Computed values

crystal  case  method  remark  result
bare (100)-oriented copper surface  N atom (bonded to 2 C and Hf, and to Cu of the surface; one of 3 alike) of intact adsorbed HfCp(NMe2)3, surface coverage 0.99 nm⁻²  PBEsol ΔSCF on r2SCAN+rVV10 geometries  its lab check passed, but had no case like this  N 1s core-level binding energy (CLBE, Fermi-level reference, aligned to one measured peak) 398.88 eV
monoclinic hafnium oxide  Ba–Nb defect pair (Ba$_{Hf}$–Nb$_{Hf}$), charge 0, spin 1/2, about C1 symmetry, nucleus: O with 1 O at 2.04 Å and 4 Hf at 2.13 to 2.77 Å, with the most spin  PBEsol on HSE06 geometries  this charge is never the stable one  isotropic part of the ¹⁷O hyperfine tensor -60.5 MHz; anisotropic ¹⁷O hyperfine coupling constant b (A∥ = a + 2b) -76.3 MHz; electric quadrupole interaction constant eQV_zz/h of O-17 -6.17 MHz; integrated spin magnetization in the atom's Voronoi volume 0.476 electrons
rhombohedral lanthanum aluminate  F interstitial migration, path: the lowest for long-range travel within one plane, charge +1  r2SCAN meta-GGA  rough, as the host's stress is far from linear; depends on the cell's size; a rival form or path lies close; not checked against measurements  migration barrier at a hydrostatic volumetric strain of -1.5% 2.002 eV; migration barrier at a hydrostatic volumetric strain of +1.5% 1.931 eV; diffusion barrier at +2% equibiaxial strain in the (001) plane 1.998 eV
zircon-type hafnium silicate  La–P defect pair (La$_{Hf}$–P$_{Si}$), charge 0, atom: P with 4 O at 1.53 to 1.55 Å, part of the defect  PBEsol ΔSCF on r2SCAN geometries  such values missed their lab check, which had only other elements  P 2p core-level shift with respect to P_Si in the +1 charge state -0.47 eV
amorphous oxide of In and Ga in the atomic ratio 2:1  24 Ga atoms, sample 7, generated by quenching, no defect introduced  r2SCAN with semicore states  such values missed their lab check; a learned potential made the glass  avg. ⁷¹Ga QCC magnitude (C_Q, all sites) 21.1 MHz; average absolute nuclear quadrupole coupling constant (C_Q) of ⁷¹Ga for the 14 sites with 4-fold oxygen coordination 23.1 MHz; average absolute nuclear quadrupole coupling constant (C_Q) of ⁷¹Ga for the 10 sites with 5-fold oxygen coordination 18.4 MHz
amorphous phase of In-Ga-Zn-O with 3:2:1 cation stoichiometry  O atom (bonded to 2 In, 1 Ga and 1 Zn; 3.36 Å from the defect) at an O vacancy (charge 0; the missing O was bonded to 2 In and 1 Ga; nearest metals In at 1.5 Å, In at 1.8 Å, Ga at 2.2 Å, In at 3.6 Å and Ga at 3.7 Å)  HSE06 on r2SCAN geometries  such values missed their lab check; a learned potential made the glass; the structure isn't a minimum in HSE06  ¹⁷O C_Q 3.35 MHz
aluminum nitride (AlN)  Ge–Ti defect pair (Ge$_{Al}$–Ti$_{Al}$), charge -1, spin 1/2, about Cs symmetry, nucleus: Al with 4 N at 1.86 to 1.90 Å, 3.32 Å from the atom with the most spin, mean of 2 alike  PBEsol on HSE06 geometries  the isotropic part lacks core polarization  ²⁷Al isotropic hyperfine coupling constant 20.7 MHz; ²⁷Al dipolar hyperfine coupling b (A$_∥$ = a$_{iso}$ + 2b) 1.33 MHz
p(2×1)-O/W(110) (0.5 ML, threefold hollow)  O atom (in C5MoO5; bonded to C; one of 5 alike) of reacted Mo(CO)6 (split into C5MoO5 (on O) and CO (on W)), surface coverage 0.88 nm⁻²  r2SCAN+rVV10  other products may be lower  O–C bond length 1.15 Å; z coordinate relative to the highest non-hydrogen atom of the slab without adsorbate 1.9 Å
reaction Ru(C6H6)(tmm)* → Ru(C6H6)* + tmm* on Ru(0001) precovered with 10.1 H per nm²  1.59 nm² cell, tmm: trimethylenemethane  optB88-vdW//rev-vdW-DF2  the same calculation in rev-vdW-DF2 missed its lab check on clean surfaces' barriers; the barrier may be too high, as the path starts above the reactants' lowest state; the search may have missed a lower arrangement of the layer; the path may rise further; only an estimate, as no saddle converged  E$_a$ from the adsorbed reactant 0.70 eV
corundum (alumina)  Al-site Ni (Ni$_{Al}$), charge 0, spin 1/2, about C1 symmetry, nucleus: Al with 6 O at 1.84 to 1.98 Å, 3.49 Å from the atom with the most spin  r2SCAN on HSE06 geometries  the isotropic part lacks core polarization  ²⁷Al isotropic hyperfine coupling constant 3.52 MHz; ²⁷Al dipolar hyperfine coupling b (A$_∥$ = a$_{iso}$ + 2b) 0.80 MHz
Q³ α-cristobalite SiO$_2$(101) surface (4.9 SiOH nm⁻²)  band of the symmetric C-H stretch of CH3 bonded to C (mixed with the antisymmetric C-H stretch of CH2 bonded to C and N; 3 modes per cell) at the reacting site after the step O-H* + Hf(NEtMe)4 → O-Hf(NEtMe)3* + HNEtMe, A$_{cell}$ = 1.6 nm²  r2SCAN+rVV10  not checked against measurements; the product may have lower forms  integrated IR absorption intensity per cell, polarised along the surface normal 4.9 km/mol
amorphous Ga2O3  Ga atom (neighbours O at 1.83, 1.83, 1.86 and 1.88 Å; nearest metal Ga at 2.82 Å; 4.97 Å from the defect) at an O vacancy holding one H (charge 0; as H on metal; the missing O was bonded to 3 Ga; nearest metals Ga at 1.9 Å, Ga at 2.1 Å, Ga at 2.3 Å, Ga at 3.1 Å and Ga at 3.1 Å)  LAK on r2SCAN geometries  not checked against measurements; a learned potential made the glass; the isotropic part lacks core polarization; this form is never the stable one in HSE06  isotropic hyperfine parameter for ⁶⁹Ga 103 MHz; ⁶⁹Ga principal HFCC (smallest in magnitude) 99.0 MHz; principal ⁶⁹Ga HFCC (middle in magnitude) 100 MHz; gallium-69 principal hyperfine parameter A of largest magnitude 110 MHz
aqueous equilibrium [Y(C$_6$H$_5$O$_2$)(H$_2$O)$_6$]²⁺ + H$_2$O ⇌ [Y(C$_6$H$_4$O$_2$)(H$_2$O)$_7$]⁺ + H⁺  ligand, in any protonation state: catecholate  LC-ωPBE-D3(BJ)/SMD//B3LYP-D4 with no outer waters and a literature proton hydration energy  the same calculation in ωB97M-V/SMD missed its lab check; the method's mean absolute error on like measurements is 4.1 log units  acid dissociation constant (pKa) at 25 °C 11.2
amorphous phase of In-Ga-Zn-O with 2:3:1 cation stoichiometry  O atom (bonded to 2 Ga and 1 Zn; to 2 Ga and 2 Zn without the defect; 2.23 Å from the defect) at an O vacancy (charge +2; the missing O was bonded to 1 In and 2 Ga; nearest metals Ga at 2.4 Å, In at 2.5 Å, Ga at 3.4 Å, In at 3.4 Å and Ga at 3.4 Å)  r2SCAN meta-GGA  not checked against measurements; a learned potential made the glass; includes a lasting rearrangement of the glass; without the cell's charged background, about 0.2 eV higher per unit of positive charge; with the core hole its sign may differ  initial-state O 1s core-level shift (CLS) from the mean O binding energy in the defect-free film -0.07 eV; initial-state contribution to the O 1s binding energy shift, referenced to the same atom with no defect present 0.19 eV
(2×1)-reconstructed Si(100) surface with each dimer atom capped by one H  surface Si atom (bonded to 3 Si, and to Sb of the adsorbate; level with the adsorbate-free surface's top heavy atom) beside the adsorbed product of the step Si-H* + Sb(OEt)3 → Si-Sb(OEt)2* + EtOH, surface coverage 0.85 nm⁻²  r2SCAN on r2SCAN+rVV10 geometries  the product may have lower forms; less sure, as electrons probably drifted into a level that the hole pulls down  Bader charge on core-ionised Si, counting the hole's positive charge -1.27 e
CO$_2$ on Al/Co-terminated CoAl(110) with 6.6 preadsorbed CO per nm²  lateral cell area: 0.91 nm²  RPBE//rev-vdW-DF2  the same calculation in rev-vdW-DF2 missed its lab check on clean surfaces; the layer rearranges into a higher form than its reference, and a lower one may exist  adsorption energy E$_{ads}$ (negative = bound) 0.47 eV; change in adsorption energy relative to the clean surface (positive = weaker binding) 0.46 eV